Computed values

Compound & Symmetry & System & Method & Remark & Q at fixed vacancy concentration [eV] \\
\hline
OsAl & No. 221 & Fe diffusing by the vacancy mechanism, replacing osmium, with an osmium-site vacancy as its partner & optB86b-vdW on r²SCAN geometries & the same calculation in r2SCAN missed its lab check; an upper bound & 2.59 \\